optB86b-vdW on r2SCAN geometries predicts that Mn migration by the vacancy mechanism in HfC [Fm-3m] (on Hf's site, paired with a vacancy of Hf) (remark: the same calculation in r2SCAN missed its lab check; a lower path may be missing) has a Q at fixed vacancy concentration of 3.80 eV.
r2SCAN on HSE06 geometries predicts that the Cu_i–La_Al center in alpha-alumina [R-3c] (charge 0, spin 1/2, about C1 symmetry, nucleus: Cu with 3 O at 1.95 to 2.00 Å and 1 Al at 2.17 Å, part of the defect and with the most spin) (remark: not checked against measurements; this charge is never the stable one) has a copper-63 quadrupolar coupling constant of 13.7 MHz.
RPBE//rev-vdW-DF2 gives the reaction AlH3(N(CH3)3)* → AlH3* + N(CH3)3* on Al/Ni-terminated NiAl(110) precovered with 3.0 Me-amd per nm² (1.64 nm² cell, Me-amd: N,N'-dimethylacetamidinate) (remark: getting through the layer probably has a higher barrier) an apparent activation barrier, referenced to the gas-phase reactant of 2.81 eV.
RPBE//r2SCAN+rVV10 gives the etch step (*Ge)GeF3 + F(g) → *Ge• + GeF4(g) (F• breaking the last Ge-Ge back bond; once the site has reacted with 2 F2) on Si0.5Ge0.5(100)-(2×1) surface, each dimer atom capped by one F (1.22 nm² slab cell) (remark: not checked against measurements; one random arrangement of the alloy; other bonds change too) a ΔE (separated reactants → separated products) of -3.73 eV, a ΔE from separated reactants to adsorbed products, prior to desorption of -3.41 eV and an E_des of the gaseous product of -0.32 eV.